Computed values

Compound, Symmetry, System, Method, Result, observed
GaMn₂AgTe₄, I-42m, -, HISS, calculated smallest direct gap 2.558 eV; hole mass (harmonic mean over directions) 0.510 m_e; shear modulus (Hill average) 15.70 GPa; Young's modulus (Hill average) 42.07 GPa; largest spin moment on one atom 4.659 μB; Poisson's ratio (Hill average) 0.340, -
Sn₃S₅Se, P31m, biaxially strained by +1.5% in the (0001) plane, HSEsol, calculated smallest direct gap 2.131 eV, -
Al₃InAsSb₃, Cm, pressure: 1 GPa, GW (G0W0 from HSE06), calculated smallest direct gap 1.347 eV, -
ordered Mg₀.₂Cd₀.₈Se, R3m, -, N12-SX, calculated smallest direct gap 1.778 eV, -
Rb2HfCl2I4, C2/m, -0.5% uniaxial strain along [100], PBEsol, calculated smallest direct gap 2.322 eV, -
cadmium germanium phosphide chalcopyrite, -, -1% uniaxial deformation along [001], DD-RSH-CAM, calculated smallest direct gap 1.650 eV, unstrained CdGeP2 (I-42d): band gap 1.8 eV (0 K)
Al₃GaN₃P, Cm, biaxially strained by -1.5% in the (010) plane, HISS, "calculated smallest direct gap 1.758 eV; energy relative to the unstrained cell 5.865 meV/atom; mean in-plane stress, positive in tension -5.011 GPa", -
Ti₃Pb₂O₈, C2/m, biaxially strained by +1% in the (010) plane, HSE06, calculated smallest direct gap 3.139 eV, -
YSH, P63/mmc, -1% biaxial strain in the (11-20) plane, PBEsol, calculated smallest direct gap 1.740 eV, -
scandium dioxide, Immm, -, SOGGA11-X, calculated smallest direct gap 7.226 eV, -
TlPS2Se2, C2, on the lattice of InPS2Se2, PBEsol, calculated smallest direct gap 0.672 eV, -
Zn₃HgSSe₃, P3m1, -, HSE06, calculated smallest direct gap 1.153 eV, -